Calculations on GaZnPt₆ (space group Cmmm, no. 65) with r²SCAN (remark: doubtful: the cell and its end members may not have kept one structure) yield a ΔE_mix vs. I4/mmm Pt₃Zn and I4/mmm Pt₃Ga of -1.741 meV atom⁻¹.